DFT results

r2SCAN+rVV10 run on Y2V2O7 [Fd-3m] finished: density ρ = 5.25 g/cm^3, energy relative to competing phases = 39 meV/atom, cohesive energy (E_coh) = 6.81 eV atom⁻¹, N(EF) = 0.09 per eV per atom
r2SCAN meta-GGA run on Mg3IrO6 [R3, rhombohedral] (remark: the magnetic order is undecided) finished: net magnetization = 0.00 μB per atom
HSE06 hybrid DFT run on SiF4 [F-43m] finished: calculated smallest direct gap = 10.14 eV
r2SCAN+U+rVV10 run on Cu3Ni(OH)6Cl2 [R-3m, rhombohedral] finished: cell volume per atom = 10.3 Å^3/atom
r2SCAN meta-GGA run on MnSn2O6 [P4_2/mnm, tetragonal] (remark: not an altermagnet) finished: current spin polarization along the optimal direction = 0.00 %, max. AM spin splitting = 0.00 eV, mean altermagnetic band splitting = 0.000 eV
r2SCAN+rVV10 run on BaYCuTe3 [Cmcm, orthorhombic], (011) surface plane finished: surface energy σ = 0.51 J m⁻²
r2SCAN+rVV10 run on CsNaPbO3 [C2/c], (11-1) surface finished: surface energy σ = 0.65 J m⁻²
r2SCAN meta-GGA run on MnIr4 [I4/m, tetragonal], (121) surface plane finished: workfunction = 5.20 eV
r2SCAN+rVV10 run on CdAlSbS [Pca21], (010) surface finished: ionization potential = 5.13 eV
HSE06 hybrid DFT run on SrSbF5 [Pbcm] finished: calculated Eg = 6.19 eV
r2SCAN meta-GGA run on Fe3Co [P4/mmm] finished: density ρ = 8.21 g/cm^3, energy relative to competing phases = 5 meV/atom, cohesive energy (E_coh) = 4.81 eV atom⁻¹, N(EF) = 0.31 per eV per atom
r2SCANh run on RbLiCd3S4 [Cm, monoclinic] finished: E_form = -1.07 eV atom⁻¹